Calculated properties

Task: estimate the r2SCAN+rVV10 result for an isolated Mo adatom on W(110) under 1.5% biaxial tensile strain.
Answer: minimum adatom–W distance at the TS of the lowest-barrier hop 2.38 Å, transition-state height above the clean surface's topmost atom, for the lowest-barrier hop 1.87 Å, Bader charge at the transition state of the lowest-barrier hop -0.04 e and absolute Hirshfeld spin moment of the adatom at the saddle point of the easiest hop 0.00 μ_B